Calculated properties

We ran LDA on CaIr2SiGe [I4mm] (+2% biaxial strain in the (100) plane) and found that its density of states within about 0.2 eV of the Fermi energy is 0.287 states/eV per atom, its E_strained − E_unstrained is 11.01 meV atom⁻¹ and its average in-plane normal stress (+ tensile, − compressive) is 5.032 GPa.